Computed values

When C4H9N (P21/c) is calculated with r2SCAN+rVV10, the mean electron effective mass is 1.20 electron masses. We ran r2SCAN+rVV10 on KLiTcBr6 (potassium lithium technetium bromide) (P-31c) and found that its mean electron effective mass is 9.90 electron masses. When K2NaBO3 (C2) is calculated with DFT (r2SCAN), the mean electron effective mass is 0.55 electron masses. We ran r2SCAN+U on La2AlCrO6 (lanthanum aluminum chromium oxide) (C2/m) and found that its mean electron effective mass is 0.93 electron masses. When Cs3KCd2Br8 (cesium potassium cadmium bromide) (P-3m1) is calculated with r2SCAN+rVV10, the mean electron effective mass is 0.42 electron masses. We ran r2SCAN+rVV10 on C17H12F4O (P-1) and found that its mean electron effective mass is 13.00 electron masses. We ran r2SCAN+rVV10 on SrIn2UCl8 (Pmmm) and found that its mean electron effective mass is 9.50 electron masses. We ran r2SCAN+rVV10 on NH4HCO2 (Pc) and found that its mean electron effective mass is 2.00 electron masses.